DFT results

formula & symmetry & functional & remark & energy of mixing ΔE_mix (reference states: GaSe and GaTe, both in space group R3m) [meV atom⁻¹] \\
\hline
Ga2TeSe & Pm, no. 6 & MS-B86bl & doubtful: it includes the strain energy of another functional's geometry & 12.80 \\